HfSnPtS₆, substitutional Bi on the Pt site (Bi_Pt) in a sheet, substitution level 1/4 by HSE06 → E_vac − E_VBM 6.76 eV